DFT results

| Compound | Space group | System | Method | Remark | Substitution energy E_sub [eV] |
|---|---|---|---|---|---|
| TaWSSe3 | P3m1 | point defect Bi_{W} (next to 6 Se), on 1 of 6 sublattice sites | optB88-vdW | doubtful: it includes the strain energy of another functional's geometry | 4.02 |
| LiIrBi2O6 | R3 | Sb substituting for Bi (site 2 of 2), 1 in 6 | BLYP | doubtful: it includes the strain energy of another functional's geometry | 0.97 |
| Mg9LaY2 | R-3m | point defect Ba_{La}, on 1 of 4 sublattice sites | PET-MAD-S 1.6 (machine-learned potential) | - | 0.14 |
| SrAcO2I | I4mm | point defect S_{I}, on 1 of 5 sublattice sites | SevenNet-0 (machine-learned potential) | - | 1.54 |
| La2RhSi3 | P6/mmm | point defect Ga_{Si}, on 1 of 12 sublattice sites | LDA | doubtful: it includes the strain energy of another functional's geometry | 0.53 |
| L10 AuCu | - | point defect Mn_{Cu}, on 1 of 16 sublattice sites | HSE06 | doubtful | -0.51 |
| KLi2SbSe4 | I-42m | Br substituting for Se, 1 in 16 | PET-OMat-S (machine-learned potential) | - | -0.51 |
| Mg2ZrPt3 | P4/mmm | point defect Hf_{Zr}, on 1 of 4 sublattice sites | LAK | doubtful: it includes the strain energy of another functional's geometry | -0.20 |
| IrCo3Ag3Cu | P-4m2 | point defect Rh_{Ir}, on 1 of 4 sublattice sites | r²SCAN | doubtful: it includes the strain energy of another functional's geometry | -0.48 |
| YNiAl5 | P4/mmm | point defect Hf_{Y}, on 1 of 4 sublattice sites | HSE06 | - | 0.24 |
| Nb2Cu3Si | P6_3/mmc | point defect Ta_{Nb}, on 1 of 12 sublattice sites | MACE-MPA-0 (machine-learned potential) | - | 0.18 |
| thortveitite-type In2Ge2O7 | C2/m | point defect W_{In}, on 1 of 6 sublattice sites | r2SCAN+rVV10 | - | 2.09 |
| MgIr4Zn2Ga | P4/mmm | point defect Pb_{Ga}, on 1 of 4 sublattice sites | r²SCAN | - | 2.30 |
| TiGe3O8 | Pmmm | point defect Sb_{Ge} (site 2 of 3), on 1 of 9 sublattice sites | SevenNet-0 (machine-learned potential) | - | 1.22 |
| ZrOsAs | P31m | point defect Al_{As} (next to 6 Os and 3 Zr), on 1 of 9 sublattice sites | MS-B86bl | doubtful: it includes the strain energy of another functional's geometry | -0.58 |
| Ba2FeWO6 double perovskite | Fm-3m | point defect Cu_{Fe}, on 1 of 4 sublattice sites | r²SCAN | doubtful: the run may have ended in a false, metastable or unconverged electronic or spin state | 1.35 |
| CsCl-type YbCd | - | point defect Pb_{Cd}, on 1 of 16 sublattice sites | MACE-MPA-0 (machine-learned potential) | - | -0.48 |
| reidite (ZrSiO4) | I4_1/a | point defect H_{O}, on 1 of 16 sublattice sites | r2SCAN+rVV10 | - | 6.34 |
| Hf6In2S | Fm-3m | Zn substituting for In, 1 in 8 | PET-OMAD-S+D3(BJ) (machine-learned potential) | - | 1.01 |
| Mg3CdSn2O8 | Imm2 | point defect Cl_{O} (next to 1 Cd, 2 Mg and 1 Sn), on 1 of 16 sublattice sites | GGA-PBEsol | - | 2.77 |
| BaAu2Ga2 | I4/mmm | point defect Ag_{Au}, on 1 of 10 sublattice sites | r2SCAN+SOC | doubtful: it includes the strain energy of another functional's geometry | 0.92 |
| PdSe2 | Pa-3 | Re substituting for Pd, 1 in 8 | optB88-vdW | doubtful: it includes the strain energy of another functional's geometry | 0.28 |
| Sb2AsSe2 | C2/m | Bi substituting for Sb (3-fold site), 1 in 12 | HSE06+D3(BJ) | doubtful: it includes the strain energy of another functional's geometry | -0.16 |
| Ti2PtPdGa2 | P-6m2 | point defect Pb_{Ga} (next to 3 Pd, 2 Pt and 6 Ti), on 1 of 12 sublattice sites | r²SCAN | - | 1.52 |
| Au6GeBi2 | P-3 | point defect Mn_{Bi}, on 1 of 6 sublattice sites | WC | doubtful: it includes the strain energy of another functional's geometry | 0.72 |
| ZrCuGe2 | P4/nmm | As substituting for Ge (4-fold site), 1 in 16 | LDA | doubtful: it includes the strain energy of another functional's geometry | -0.55 |
| Cd5Hg3S4Se4 | R3m | point defect P_{Se} (site 2 of 4), on 1 of 12 sublattice sites | PET-MAD-S 1.6 (machine-learned potential) | - | 1.27 |
| Cs2Ag2HfSe4 | C222 | point defect Nb_{Hf}, on 1 of 4 sublattice sites | r²SCAN | - | 2.36 |
| 4H-stannic sulfide | - | Re substitutional on Sn, 1 in 8 | rVV10 | - | 0.51 |
| Ti3RhZn2 | P4mm | point defect Hg_{Zn} (next to 1 Rh, 9 Ti and 4 Zn), on 1 of 8 sublattice sites | SCAN+rVV10 | doubtful: it includes the strain energy of another functional's geometry | 0.18 |
| Sb2Se2Te | R3m | point defect Cl_{Te}, on 1 of 7 sublattice sites | r2SCAN+rVV10 | - | -0.28 |
| Cu3Au-type MnPt3 | - | point defect Ge_{Mn}, on 1 of 8 sublattice sites | TM | doubtful: it includes the strain energy of another functional's geometry | 0.33 |